DFT results

Crystal	Symmetry	Functional	Film's extinction coefficient k at 365 nm	Film's refractive index n at 365 nm
Hf2Se3	Cc	r2SCAN, with independent particles	1.07	2.40